## gaseous Ni(O)H, name: hydridooxonickel
ωB97M-V//ωB97X-D3(BJ) results
remark: a ground state's spin is unsure
2S+1 (ground state): 4

## TiCl4 adsorbed on Si0.5Ge0.5(100)-(2×1), with one Cl on each dimer atom, coverage 0.82 per nm², intact
r2SCAN+rVV10 results
remark: not checked against measurements; one random arrangement of the alloy
adsorption energy, defined as E(adsorbate/surface) − E(surface) − E(free adsorbate): -0.31 eV

## β-silicon nitride (P63/m), interstitial oxygen atom, net spin 0 μB at charge 0 and 1 μB at charge -1
DFT-r2SCAN results
remark: one charge is never the lowest (negative U); from an extrapolated curve; such barriers missed their lab check, and real ones can be far lower
ΔEb for electron capture, q = 0 (classical, from potential energy curves along the configuration coordinate): 0.01 eV
electron capture barrier from Marcus theory (initial charge state 0): 0.01 eV
hole capture barrier Eb (classical, CCD, initial charge state q = -1): 0.05 eV
ΔEb for h⁺ capture (Marcus), initial charge state -1: 0.13 eV

## surface-hydroxylated m-HfO2(-111) (2.3 OH_t and 2.3 OH_br per nm²), C atom (in C3H9HfNO; bonded to 3 H and N) of the adsorbed product of the step (O)2Hf(NEtMe)2* + H2O → (O)2Hf(NEtMe)(OH)* + HNEtMe (earlier: Hf(NEtMe)4 binds at O-H and loses NEtMe as HNEtMe, then the grafted group loses NEtMe as HNEtMe to another O-H), coverage 0.76 per nm²
PBEsol ΔSCF on r2SCAN+rVV10 geometries results
remark: not checked against measurements; the product may have lower forms
change in C 1s binding energy from its value for C bonded to 3 H and one N in tetrakis(ethylmethylamido)hafnium(IV) vapour: -0.14 eV